Simulation summary

DFT-PBEsol run on orthorhombic TaPd5 (Cmmm), +0.8% biaxial strain in the (010) plane finished: density of states within about 0.2 eV of the Fermi energy = 0.524 states/eV per atom, energy relative to the unstrained structure = 1.471 meV per atom, average in-plane stress (tensile positive) = 2.046 GPa